{"compound": "ZnNiOS", "space_group": "P63mc, hexagonal", "method": "r2SCAN meta-GGA", "hole mass (in the ab plane) [m_e]": 1.2, "hole mass (along c) [m_e]": 40}